Task: estimate the r2SCAN result for CdMnSn (space group P4/nmm) (remark: not the ground state; doubtful: it includes the strain energy of another functional's geometry).
Answer: heat of formation 0.0 eV/atom

Task: estimate the PBEsol result for tetragonal LaGe2NbO8 (space group No. 119).
Answer: heat of formation -2.3 eV/atom

Task: estimate the r2SCAN+SOC result for orthorhombic Ti5Ir intermetallic (space group No. 65).
Answer: heat of formation -0.4 eV/atom

Task: estimate the SG4 result for monoclinic Li2ZnBrCl3 (space group No. 8).
Answer: heat of formation -1.4 eV/atom

Task: estimate the r2SCAN result for trigonal Ta2Os intermetallic (space group No. 164).
Answer: heat of formation -0.4 eV/atom

Q: What does PET-MAD-S 1.6 (machine-learned potential) give for NbCuRhAl (space group P4mm)?
A: The heat of formation is -0.4 eV/atom.

Task: estimate the MACE-MPA-0+D3(BJ) (machine-learned potential) result for BeHg2Se3 (space group Cmc21).
Answer: heat of formation -0.4 eV/atom

Task: estimate the LDA result for hexagonal barium copper arsenide (BaCuAs) (space group No. 187).
Answer: heat of formation -0.8 eV/atom

Task: estimate the RPA@r2SCAN result for HfTi2NbN4 (space group Pmm2).
Answer: heat of formation -1.5 eV/atom

Q: What does LDA give for NaC2Se2 (space group C2/m) (remark: doubtful: it includes the strain energy of another functional's geometry)?
A: The heat of formation is 0.2 eV/atom.

Q: What does optB86b-vdW give for monoclinic magnesium cadmium telluride (MgCd2Te3) (space group No. 6) (remark: doubtful: it includes the strain energy of another functional's geometry)?
A: The heat of formation is -0.5 eV/atom.

Task: estimate the rMS-RPBEl result for In6LuScO2 (space group Fm-3m).
Answer: heat of formation -0.3 eV/atom